Simulation summary

With PET-OMAD-S (machine-learned potential), we obtain for CrB-type VB (under uniaxial strain of -2.4% in the [010] direction) a lowest optical-branch frequency at the BZ center (negative for an imaginary mode) of 285.2 cm-1.
With revTPSS, we obtain for hexagonal CuLaSi (P-6m2) an electronic DOS in a window of about ±0.2 eV centered on the Fermi energy of 0.749 states/eV per atom and a mean magnitude of the group velocity on the Fermi surface of 2.789 10⁵ m/s.